{"formula": "amorphous InGaZnO4 of low density (5.24 g/cm³)", "case": "Ga atom (neighbours O at 1.85, 1.87 and 1.89 Å; nearest metal Zn at 2.84 Å; 1.78 Å from the defect) with the most spin in its sphere at an O vacancy (charge +1; the missing O was bonded to 2 Ga and 1 Zn; nearest metals Zn at 1.8 Å, Ga at 1.8 Å, Ga at 2.8 Å, Ga at 3.7 Å and In at 3.9 Å)", "xc": "HSE06 on r2SCAN geometries", "remark": "a learned potential made the glass; this form is never the stable one in HSE06", "N_s↑ − N_s↓ in the atom's PAW sphere [electrons]": 0.115, "α minus β p-electron population in the atom's PAW sphere [electrons]": 0.118, "spin-up minus spin-down d occupation in the atom's PAW sphere [electrons]": 0.005}